r2SCAN+rVV10 gives silver incorporated on the nickel sublattice in CoNiSi4 (space group P4/mmm) (sublattice concentration 1/4) a density of states within about 0.4 eV of the Fermi energy of 0.176 states/eV per atom. WC predicts that the neutral silicon vacancy in SrPtSi (space group P213) (24-site supercell) has a density of states within about 0.4 eV of the Fermi energy of 0.414 states/eV per atom. DFT-PBE predicts that neutral zirconium on the nickel site in CuAl2-type Zr2Ni (24-site supercell) has a density of states within about 0.4 eV of the Fermi energy of 1.208 states/eV per atom. vdW-DF-C09 gives a neutral hydrogen interstitial in TaTi3Si4 (space group Pmmm) (32-site supercell) a density of states within about 0.4 eV of the Fermi energy of 0.549 states/eV per atom.